Calculated properties

At the hybrid DFT (HSE06) level, H interstitial near the GeO<sub>2</sub>–Ge(110) interface (4.8 Å into the amorphous GeO2 from interface 2, bonded to 1 O at charge +1, bonded to 1 O at charge -1) (remark: one site in one model; one charge is only metastable; the H stays a proton, with its electrons on the stack's own atoms; its depth differs with its charge; this method missed its lab check) shows a transition level above valence band of amorphous GeO2 (+1/-1) of 4.22 eV and a transition level below conduction band of amorphous GeO2 (+1/-1) of 0.96 eV.